We ran rev-vdW-DF2 on the conversion of adsorbed Al(C2H5)3 and adsorbed RuCl2(CO)3 into adsorbed Al(C2H5)3Cl and adsorbed RuCl(CO)3 on Al/Ru-terminated RuAl(110) (remark: the barrier may be too low, as DFT didn't follow the whole path) and found that its length of the breaking Ru-Cl bond in the transition state is 3.09 Å, its Al···Cl distance in the TS geometry (bond making) is 3.16 Å, its ν<sub>imag</sub> of the transition state (magnitude, slab frozen) is 20 cm-1, its Bader charge on the adsorbate in the transition state (net) is -2.00 e and its zero-point energy correction to the forward activation energy is 0.02 eV.